Calculated properties

Calculations on Ge3ScY3 (space group #161) with DFT-r2SCAN yield a spin polarisation of the current, negative for the minority spin of 0.0 %, a lowest plasma frequency of any direction of 0.62 eV, a highest plasma frequency of any direction of 0.62 eV, a resistivity times mean free path of 477.4 10⁻¹⁶ Ω m², a resistivity times mean free path, along the best axis of 474.6 10⁻¹⁶ Ω m² and a resistivity times mean free path, along the worst axis of 483.2 10⁻¹⁶ Ω m².

With DFT-r2SCAN, we obtain for CaHgSn (space group #186) a spin polarisation of the current, negative for the minority spin of 0.0 %, a lowest plasma frequency of any direction of 1.09 eV, a highest plasma frequency of any direction of 1.71 eV, a resistivity times mean free path of 103.1 10⁻¹⁶ Ω m², a resistivity times mean free path, along the best axis of 85.3 10⁻¹⁶ Ω m² and a resistivity times mean free path, along the worst axis of 177.2 10⁻¹⁶ Ω m².

With r2SCAN+rVV10, we obtain for CaZn2 (space group #74) a spin polarisation of the current, negative for the minority spin of 0.0 %, a root-mean-square Fermi velocity of 6.13 10⁵ m/s, a lowest plasma frequency of any direction of 4.20 eV, a resistivity times mean free path of 15.2 10⁻¹⁶ Ω m², a resistivity times mean free path, along the best axis of 14.0 10⁻¹⁶ Ω m² and a resistivity times mean free path, along the worst axis of 16.8 10⁻¹⁶ Ω m².

Calculations on L10 IrTa with DFT-r2SCAN yield a spin polarisation of the current, negative for the minority spin of 0.0 %, a lowest plasma frequency of any direction of 7.63 eV, a highest plasma frequency of any direction of 7.67 eV, a resistivity times mean free path of 6.4 10⁻¹⁶ Ω m², a resistivity times mean free path, along the best axis of 6.3 10⁻¹⁶ Ω m² and a resistivity times mean free path, along the worst axis of 6.8 10⁻¹⁶ Ω m².

Calculations on SiTaTi2 (space group #82) with DFT-r2SCAN yield a spin polarisation of the current, negative for the minority spin of 0.0 %, a lowest plasma frequency of any direction of 1.14 eV, a highest plasma frequency of any direction of 1.39 eV, a resistivity times mean free path of 55.8 10⁻¹⁶ Ω m², a resistivity times mean free path, along the best axis of 44.3 10⁻¹⁶ Ω m² and a resistivity times mean free path, along the worst axis of 64.1 10⁻¹⁶ Ω m².

With r2SCAN+rVV10, we obtain for Ir3Lu5 (space group #193) a spin polarisation of the current, negative for the minority spin of 0.0 %, a root-mean-square Fermi velocity of 3.28 10⁵ m/s, a lowest plasma frequency of any direction of 2.43 eV, a resistivity times mean free path of 29.5 10⁻¹⁶ Ω m², a resistivity times mean free path, along the best axis of 26.1 10⁻¹⁶ Ω m² and a resistivity times mean free path, along the worst axis of 31.5 10⁻¹⁶ Ω m².

With DFT-r2SCAN, we obtain for Ge4RhRu3 (space group #146) a spin polarisation of the current, negative for the minority spin of 99 %, a lowest plasma frequency of any direction of 1.68 eV, a highest plasma frequency of any direction of 1.81 eV, a resistivity times mean free path of 39.0 10⁻¹⁶ Ω m², a resistivity times mean free path, along the best axis of 37.2 10⁻¹⁶ Ω m² and a resistivity times mean free path, along the worst axis of 43.3 10⁻¹⁶ Ω m².

Calculations on Y3Sn2Ge3 (space group Cmcm) with r2SCAN+rVV10 yield a spin polarisation of the current, negative for the minority spin of 0.0 %, a root-mean-square Fermi velocity of 5.23 10⁵ m/s, a lowest plasma frequency of any direction of 1.41 eV, a resistivity times mean free path of 21.4 10⁻¹⁶ Ω m², a resistivity times mean free path, along the best axis of 11.9 10⁻¹⁶ Ω m² and a resistivity times mean free path, along the worst axis of 94.8 10⁻¹⁶ Ω m².

With r2SCAN+rVV10, we obtain for AuCd6Ti (space group #129) a spin polarisation of the current, negative for the minority spin of 0.0 %, a root-mean-square Fermi velocity of 9.00 10⁵ m/s, a lowest plasma frequency of any direction of 4.57 eV, a resistivity times mean free path of 12.9 10⁻¹⁶ Ω m², a resistivity times mean free path, along the best axis of 11.1 10⁻¹⁶ Ω m² and a resistivity times mean free path, along the worst axis of 18.8 10⁻¹⁶ Ω m².

With DFT-r2SCAN, we obtain for NiPt2Ta (space group #4) a spin polarisation of the current, negative for the minority spin of 0.0 %, a lowest plasma frequency of any direction of 1.89 eV, a highest plasma frequency of any direction of 3.09 eV, a resistivity times mean free path of 25.1 10⁻¹⁶ Ω m², a resistivity times mean free path, along the best axis of 17.6 10⁻¹⁶ Ω m² and a resistivity times mean free path, along the worst axis of 45.6 10⁻¹⁶ Ω m².

Calculations on B3CLi4 (space group #164) with r2SCAN+rVV10 yield a spin polarisation of the current, negative for the minority spin of 0.0 %, a root-mean-square Fermi velocity of 10.74 10⁵ m/s, a lowest plasma frequency of any direction of 2.86 eV, a resistivity times mean free path of 16.5 10⁻¹⁶ Ω m², a resistivity times mean free path, along the best axis of 6.8 10⁻¹⁶ Ω m² and a resistivity times mean free path, along the worst axis of 60.2 10⁻¹⁶ Ω m².

Calculations on CaCu5-type Cu5La with r2SCAN+rVV10 yield a spin polarisation of the current, negative for the minority spin of 0.0 %, a root-mean-square Fermi velocity of 5.01 10⁵ m/s, a lowest plasma frequency of any direction of 4.10 eV, a resistivity times mean free path of 10.4 10⁻¹⁶ Ω m², a resistivity times mean free path, along the best axis of 6.7 10⁻¹⁶ Ω m² and a resistivity times mean free path, along the worst axis of 14.4 10⁻¹⁶ Ω m².

With DFT-r2SCAN, we obtain for NbSiTi2 (space group #82) a spin polarisation of the current, negative for the minority spin of 0.0 %, a lowest plasma frequency of any direction of 1.13 eV, a highest plasma frequency of any direction of 1.36 eV, a resistivity times mean free path of 50.2 10⁻¹⁶ Ω m², a resistivity times mean free path, along the best axis of 38.6 10⁻¹⁶ Ω m² and a resistivity times mean free path, along the worst axis of 59.0 10⁻¹⁶ Ω m².

Calculations on AlB2-type NbB2 (space group P6/mmm) with r2SCAN+rVV10 yield a spin polarisation of the current, negative for the minority spin of 0.0 %, a root-mean-square Fermi velocity of 8.99 10⁵ m/s, a lowest plasma frequency of any direction of 8.61 eV, a resistivity times mean free path of 6.1 10⁻¹⁶ Ω m², a resistivity times mean free path, along the best axis of 5.9 10⁻¹⁶ Ω m² and a resistivity times mean free path, along the worst axis of 6.1 10⁻¹⁶ Ω m².

With DFT-r2SCAN, we obtain for YAlC (space group Cmcm) a spin polarisation of the current, negative for the minority spin of 0.0 %.

Calculations on Hf2NbSb (space group #82) with DFT-r2SCAN yield a spin polarisation of the current, negative for the minority spin of 0.0 %, a lowest plasma frequency of any direction of 1.61 eV, a highest plasma frequency of any direction of 1.78 eV, a resistivity times mean free path of 34.6 10⁻¹⁶ Ω m², a resistivity times mean free path, along the best axis of 32.6 10⁻¹⁶ Ω m² and a resistivity times mean free path, along the worst axis of 39.1 10⁻¹⁶ Ω m².

With DFT-r2SCAN, we obtain for BBePaW (space group #19) a spin polarisation of the current, negative for the minority spin of 0.0 %, a lowest plasma frequency of any direction of 1.94 eV, a highest plasma frequency of any direction of 2.08 eV, a resistivity times mean free path of 23.6 10⁻¹⁶ Ω m², a resistivity times mean free path, along the best axis of 22.1 10⁻¹⁶ Ω m² and a resistivity times mean free path, along the worst axis of 25.1 10⁻¹⁶ Ω m².

With DFT-PBE, we obtain for B4RhRuY2 (space group #11) a spin polarisation of the current, negative for the minority spin of 0.0 %.

With r2SCAN+rVV10, we obtain for GePr2Rh3 (space group #166) a spin polarisation of the current, negative for the minority spin of 0.0 %, a root-mean-square Fermi velocity of 5.35 10⁵ m/s, a lowest plasma frequency of any direction of 3.96 eV, a resistivity times mean free path of 13.2 10⁻¹⁶ Ω m², a resistivity times mean free path, along the best axis of 9.3 10⁻¹⁶ Ω m² and a resistivity times mean free path, along the worst axis of 16.6 10⁻¹⁶ Ω m².

With DFT-r2SCAN, we obtain for In2Pd4S (space group #123) a spin polarisation of the current, negative for the minority spin of 0.0 %.

Calculations on AcP2PaPt2 (space group #164) with DFT-r2SCAN yield a spin polarisation of the current, negative for the minority spin of 0.0 %, a lowest plasma frequency of any direction of 1.79 eV, a highest plasma frequency of any direction of 1.92 eV, a resistivity times mean free path of 39.7 10⁻¹⁶ Ω m², a resistivity times mean free path, along the best axis of 35.0 10⁻¹⁶ Ω m² and a resistivity times mean free path, along the worst axis of 42.6 10⁻¹⁶ Ω m².

Calculations on BaNi2P2Pa (space group #164) with DFT-r2SCAN yield a spin polarisation of the current, negative for the minority spin of 0.0 %, a lowest plasma frequency of any direction of 1.41 eV, a highest plasma frequency of any direction of 2.07 eV, a resistivity times mean free path of 30.0 10⁻¹⁶ Ω m², a resistivity times mean free path, along the best axis of 25.5 10⁻¹⁶ Ω m² and a resistivity times mean free path, along the worst axis of 46.0 10⁻¹⁶ Ω m².

Calculations on BIr3Rh (space group #160) with DFT-r2SCAN yield a spin polarisation of the current, negative for the minority spin of 0.0 %, a lowest plasma frequency of any direction of 5.29 eV, a highest plasma frequency of any direction of 7.45 eV, a resistivity times mean free path of 6.3 10⁻¹⁶ Ω m², a resistivity times mean free path, along the best axis of 5.4 10⁻¹⁶ Ω m² and a resistivity times mean free path, along the worst axis of 9.5 10⁻¹⁶ Ω m².

Calculations on MoMnRh2 (space group I4/mmm) with DFT-r2SCAN yield a spin polarisation of the current, negative for the minority spin of 0.0 %, a lowest plasma frequency of any direction of 3.86 eV, a highest plasma frequency of any direction of 4.83 eV, a resistivity times mean free path of 9.8 10⁻¹⁶ Ω m², a resistivity times mean free path, along the best axis of 8.9 10⁻¹⁶ Ω m² and a resistivity times mean free path, along the worst axis of 12.7 10⁻¹⁶ Ω m².

Calculations on Ge2MnNaZn (space group #129) with DFT-r2SCAN yield a spin polarisation of the current, negative for the minority spin of 0.0 %, a lowest plasma frequency of any direction of 1.39 eV, a highest plasma frequency of any direction of 5.38 eV, a resistivity times mean free path of 17.8 10⁻¹⁶ Ω m², a resistivity times mean free path, along the best axis of 12.3 10⁻¹⁶ Ω m² and a resistivity times mean free path, along the worst axis of 154.2 10⁻¹⁶ Ω m².

With DFT-r2SCAN, we obtain for ScNbSn (space group P63/mmc) a spin polarisation of the current, negative for the minority spin of 0.0 %, a lowest plasma frequency of any direction of 1.48 eV, a highest plasma frequency of any direction of 1.79 eV, a resistivity times mean free path of 61.7 10⁻¹⁶ Ω m², a resistivity times mean free path, along the best axis of 57.0 10⁻¹⁶ Ω m² and a resistivity times mean free path, along the worst axis of 74.0 10⁻¹⁶ Ω m².

Calculations on GeN2SnSr3 (space group #11) with DFT-PBEsol yield a spin polarisation of the current, negative for the minority spin of 0.0 % and a ratio of the highest to the middle plasma frequency of 6.0.

With DFT-r2SCAN, we obtain for Al4Mo2Y (space group #139) a spin polarisation of the current, negative for the minority spin of 0.0 %, a lowest plasma frequency of any direction of 3.32 eV, a highest plasma frequency of any direction of 3.62 eV, a resistivity times mean free path of 18.2 10⁻¹⁶ Ω m², a product of resistivity and mean free path along the best axis of 16.3 10⁻¹⁶ Ω m² and a resistivity times mean free path, along the worst axis of 23.8 10⁻¹⁶ Ω m².

Calculations on BaPtP (space group P-6m2) with DFT-r2SCAN yield a spin polarisation of the current, negative for the minority spin of 0.0 %, a lowest plasma frequency of any direction of 1.20 eV, a highest plasma frequency of any direction of 5.66 eV, a resistivity times mean free path of 16.9 10⁻¹⁶ Ω m², a resistivity times mean free path, along the best axis of 11.9 10⁻¹⁶ Ω m² and a resistivity times mean free path, along the worst axis of 107.8 10⁻¹⁶ Ω m².

With DFT-r2SCAN, we obtain for Hf2SbTi (space group #63) a spin polarisation of the current, negative for the minority spin of -10 %, a lowest plasma frequency of any direction of 2.34 eV, a highest plasma frequency of any direction of 3.44 eV, a resistivity times mean free path of 20.4 10⁻¹⁶ Ω m², a resistivity times mean free path, along the best axis of 14.3 10⁻¹⁶ Ω m² and a resistivity times mean free path, along the worst axis of 33.1 10⁻¹⁶ Ω m².

With r2SCAN+rVV10, we obtain for Pt2SbTe (space group #160) a spin polarisation of the current, negative for the minority spin of 0.0 %, a root-mean-square Fermi velocity of 9.49 10⁵ m/s, a lowest plasma frequency of any direction of 4.89 eV, a resistivity times mean free path of 11.4 10⁻¹⁶ Ω m², a resistivity times mean free path, along the best axis of 9.5 10⁻¹⁶ Ω m² and a resistivity times mean free path, along the worst axis of 19.4 10⁻¹⁶ Ω m².

Calculations on AsNb4PTe4 (space group #164) with r2SCAN+rVV10 yield a spin polarisation of the current, negative for the minority spin of 0.0 %, a root-mean-square Fermi velocity of 4.39 10⁵ m/s, a lowest plasma frequency of any direction of 0.61 eV, a resistivity times mean free path of 23.2 10⁻¹⁶ Ω m², a resistivity times mean free path, along the best axis of 15.8 10⁻¹⁶ Ω m² and a resistivity times mean free path, along the worst axis of 433.7 10⁻¹⁶ Ω m².